Calculated properties

We ran PET-OMat-S (machine-learned potential) on HoAs (Fm-3m) (-1.5% biaxial strain in the (110) plane) (remark: not the ground state) and found that its total energy per atom referenced to zero strain is 5.529 meV per atom and its mean in-plane stress σ∥ (positive = tensile) is -2.475 GPa.

When MoWN₂ (Imm2) (+0.5% uniaxial strain parallel to [100]) is calculated with DFT (r2SCAN), the total energy per atom referenced to zero strain is 0.410 meV per atom and the longitudinal stress in uniaxial tension (+) or compression (−) is 2.585 GPa.